ordered CdSe0.5S0.5 (space group P4/mmm)
functional: r2SCAN+D4
shear modulus (Hill average): 37.30 GPa
Young's modulus (Hill average): 96.62 GPa
Poisson's ratio (Hill average): 0.295
longitudinal speed of sound in a polycrystal: 4.448 km/s
transverse speed of sound in a polycrystal: 2.398 km/s
elastic Debye temperature: 286.6 K

B2GaP3 (space group P3m1)
functional: GGA-PBEsol
lattice constant a: 6.782 Å
lattice constant c: 8.515 Å

Hf2Se5TeZr (space group P3m1), Bi_Te center, 1 out of 4
functional: r2SCAN+rVV10
density of states within about 0.4 eV of the Fermi level: 0.172 states/eV per atom

NbS6Sn2 (space group P-3m1)
functional: DFT-LDA
density of states within about 0.4 eV of the Fermi level: 0.238 states/eV per atom